Calculated properties

HSE06-D3(BJ)//r2SCAN+rVV10 predicts that HfCl4 adsorbed on a full inhibitor layer of 1,2,4-triazole (bound by triazole + OH* → C2H2N3* + H2O; 4.2 per nm²) on a-HfO2 (6.7 OH/nm²) (1.19 nm² of surface per supercell) (remark: not checked against measurements; one patch of a glass that a learned potential made) has a non-dissociative adsorption energy (negative if bound) of -1.52 eV.

RPBE//r2SCAN+rVV10 predicts that the reaction Ru(tmm)(CO)3 → Ru(tmm)(CO)2* + CO (Ru(tmm)(CO)3 = tricarbonyl(trimethylenemethane)ruthenium) on TiN(111) surface with 1 ML of NH at the lattice positions of the next N layer (0.93 nm² of surface per supercell) (remark: not checked against measurements; a product has no bond to the surface, and might desorb) has a reaction energy from the separated reactants to the adsorbed products of 2.00 eV, a ΔE_rxn (separated reactants → separated products) of 1.87 eV and a desorption energy of the gaseous by-product of -0.12 eV.